Computed values

1. Sc<sub>3</sub>GeSe<sub>2</sub> in Immm: isotropic Eliashberg theory in r²SCAN r2SCAN superconducting transition temperature from isotropic Eliashberg theory including any spin-orbit correction 0.0 K
2. Ca2Zn in I4/mmm: isotropic Eliashberg theory in r²SCAN r2SCAN superconducting transition temperature from isotropic Eliashberg theory including any spin-orbit correction 0.0 K
3. Zr<sub>3</sub>InN in Cmcm: isotropic Eliashberg theory in r²SCAN r2SCAN superconducting transition temperature from isotropic Eliashberg theory including any spin-orbit correction 0.0 K
4. scandium monosulfide in P6<sub>3</sub>/mmc: isotropic Eliashberg theory in r²SCAN r2SCAN superconducting transition temperature from isotropic Eliashberg theory including any spin-orbit correction 0.0 K
5. Nd5AsS5 in C2/m: isotropic Eliashberg theory in r²SCAN r2SCAN superconducting transition temperature from isotropic Eliashberg theory including any spin-orbit correction 0.0 K
6. BaNi<sub>2</sub>P<sub>2</sub> in I4/mmm: isotropic Eliashberg theory in r²SCAN r2SCAN superconducting transition temperature from isotropic Eliashberg theory including any spin-orbit correction 3.4 K
7. LaMg<sub>4</sub>Cu in P-62m: isotropic Eliashberg theory in r²SCAN r2SCAN superconducting transition temperature from isotropic Eliashberg theory including any spin-orbit correction 0.0 K
8. Rh<sub>3</sub>Cu<sub>2</sub>Sb in P-62m, spin-orbit: if heavy: Eliashberg theory (on r²SCAN's linear response, with PBEsol's spin-orbit correction) r2SCAN superconducting transition temperature from isotropic Eliashberg theory including any spin-orbit correction 0.0 K, r2SCAN superconducting critical temperature from the anisotropic Eliashberg equations with any spin–orbit coupling (SOC) correction applied 0.0 K, electron-phonon coupling strength 0.25, Allen–Dynes logarithmic average frequency 17.2 meV, Sommerfeld coefficient γ (r2SCAN, SOC-corrected where applicable) 9.53 mJ/(mol K²), r2SCAN λ⟨ω²⟩ with spin-orbit correction where applied 90 meV²
9. scandium monoxide in Pmmn: isotropic Eliashberg theory in r²SCAN r2SCAN superconducting transition temperature from isotropic Eliashberg theory including any spin-orbit correction 0.0 K
10. Sc5Si6 in Cmmm: isotropic Eliashberg theory in r²SCAN r2SCAN superconducting transition temperature from isotropic Eliashberg theory including any spin-orbit correction 0.0 K
11. NiAl<sub>2</sub> in Fm-3m, spin-orbit: if heavy: isotropic Eliashberg theory in r²SCAN r2SCAN superconducting transition temperature from isotropic Eliashberg theory including any spin-orbit correction 0.0 K
12. Ru<sub>3</sub>Rh<sub>5</sub> in Pmm2: isotropic Eliashberg theory in r²SCAN r2SCAN superconducting transition temperature from isotropic Eliashberg theory including any spin-orbit correction 1.7 K